When NaAu<sub>3</sub>Hf<sub>2</sub>O<sub>6</sub> (C2/m) is calculated with r²SCAN, the net moment is 0.00 μB per atom. When AgCuZnGaSe<sub>4</sub> (I-4) is calculated with r²SCAN+rVV10, the net moment is 0.00 μB per atom. We ran r²SCAN on SrSn2Bi (P4/mmm) and found that its net moment is 0.00 μB per atom. When V2ReTc (Fm-3m) is calculated with r²SCAN, the net moment is 0.00 μB per atom. When Li<sub>4</sub>Zn<sub>5</sub>In<sub>2</sub>SnN<sub>8</sub> (P-42m) is calculated with HSE, the net moment is 0.00 μB per atom. When BiMnGaO<sub>5</sub> (P-1) is calculated with r²SCAN+U (remark: the magnetic order is undecided), the net moment is 0.38 μB per atom. When NbMoSi<sub>4</sub> (P4/mmm) is calculated with r²SCAN, the net moment is 0.00 μB per atom. When InSe2 (C2/m) is calculated with r²SCAN+rVV10, the net moment is 0.00 μB per atom.